First-principles data

At the HSE06 hybrid DFT level, PdSi2 (space group I4/mmm) shows a computed VBM–CBM gap of 0.0 eV.

According to DFT (PBEsol), Rh4CuZnGa2 (space group P4/mmm) has a computed VBM–CBM gap of 0.0 eV.

At the DD-RSH-CAM level, C2H6N4Se2 (space group P21/c) (+1% (001) biaxial strain) shows a computed VBM–CBM gap of 3.0 eV.

At the HSE06 hybrid DFT level, Sc5Pt4Sn (space group P4/mmm) shows a computed VBM–CBM gap of 0.0 eV.

According to CAM-B3LYP, stannite copper zinc germanium selenide (+1% (100) biaxial strain) has a computed VBM–CBM gap of 3.3 eV. In the lab, unstrained Cu2ZnGeSe4 (phase not stated) shows a band gap of 1.63 eV (direct).

According to HSE06 hybrid DFT, Nb10Pb7 (space group P-31m) (-0.8% (0001) biaxial strain) has a computed VBM–CBM gap of 0.0 eV.

According to GAM, In7NP6 (space group R3m) has a computed VBM–CBM gap of 0.0 eV.

At the HSE06 hybrid DFT level, CrNiF6 (space group R-3) (-2% (0001) biaxial strain) shows a computed VBM–CBM gap of 2.7 eV.